DFT results

With r2SCAN meta-GGA, we obtain for Ca3PdPt2Cd3 (P-62m) a formation energy of -0.75 eV per atom. Calculations on ScIn(BO₃)₂ (No. 148) with r2SCAN meta-GGA yield an electronic permittivity by r2SCAN of 3.54.